First-principles data

orthorhombic Ir2Nb3Zr3 (Pmm2), constrained to the Ti3Nb3Ir2 lattice by GGA-PBEsol -> electron-phonon coupling constant λ 0.444, electron mean free path λ (300 K) 4.569 nm
TaMoSi (Ima2) by r²SCAN -> electron-phonon coupling constant λ 0.738, electron mean free path λ (300 K) 2.504 nm
CrB-type niobium monoboride (Cmcm) by GGA-PBEsol -> electron-phonon coupling constant λ 0.230, electron mean free path λ (300 K) 16.96 nm
orthorhombic ZrTi2C3 (Immm) by r²SCAN -> electron-phonon coupling constant λ 0.250, electron mean free path λ (300 K) 16.59 nm